First-principles data

## ZrTa2TiSi4 (No. 25), -0.75% uniaxial strain along [010]
DFT (PBE) results
longest distance from Zr to its first shell of neighbours: 3.057 Å
mean transverse strain: 0.273 %

## Ni2GeSi (Pmm2)
PW91 results
density of states within about 0.2 eV of the Fermi level: 0.321 states/eV per atom
mean Fermi velocity: 5.770 10⁵ m/s

## Ta2TiC3 (P-3m1)
DFT (PBE) results
density of states within about 0.2 eV of the Fermi level: 0.315 states/eV per atom

## CoPtSi4 (No. 166)
r2SCAN meta-GGA results
remark: doubtful: it includes the strain energy of another functional's geometry
formation energy: -0.4 eV per atom